Crystal & Space group & Theory & Result \\
\hline
Ba$_3$AlSiH$_5$ & R3m, #160 & DFT-r2SCAN & magnetic moment per atom 0.00 Bohr magnetons per atom \\
ZnBe$_2$N$_2$ & I$\bar{4}$m2, #119 & BEEF-vdW & ρ$_{calc}$ 3.90 g cm⁻³ \\